Calculated properties

r2SCAN molecular dynamics predicts that a recoiling P atom in InP (space group F-43m) (bonded to 4 In, 144-atom cell at 0 K, kicked along [-0.08 -1 -0.75], 33° from pointing at a bonded neighbour, on a line that passes 0.7 Å from the P atom 4.1 Å ahead) (remark: not checked against measurements; from the kinematics of one head-on collision with a free atom) has a minimum H ion energy to give the threshold recoil (for any lasting damage) of 123 eV, a minimum He ion energy to give the threshold recoil (for any lasting damage) of 37.0 eV, a minimum B ion energy to give the threshold recoil (for any lasting damage) of 19.6 eV, a minimum F ion energy to give the threshold recoil (for any lasting damage) of 15.9 eV, a minimum Ar ion energy to give the threshold recoil (for any lasting damage) of 15.2 eV and a minimum As ion energy to give the threshold recoil (for any lasting damage) of 18.1 eV.
r2SCAN molecular dynamics gives a primary knock-on oxygen atom in InGaZnO₄ (layered Ga/Zn-ordered structure (b < a < c), PKA bonded to 2 Ga and 2 Zn, 182-atom supercell at 0 K, recoil along [0.73 1 0.09], 38° from aiming at a bonded neighbour, passing 0.5 Å from the O atom 3.2 Å ahead) (remark: this method missed its lab check in oxides; may be off, as a trajectory didn't conserve energy well; may depend on the k-points and the cell's size; from the kinematics of one head-on collision with a free atom) a minimum H ion energy to give the threshold recoil (for any lasting damage) of 67.3 eV, a minimum He ion energy to give the threshold recoil (for any lasting damage) of 23.4 eV, a minimum B ion energy to give the threshold recoil (for any lasting damage) of 15.6 eV, a minimum F ion energy to give the threshold recoil (for any lasting damage) of 15.1 eV, a minimum Ar ion energy to give the threshold recoil (for any lasting damage) of 18.4 eV and a minimum As ion energy to give the threshold recoil (for any lasting damage) of 25.9 eV.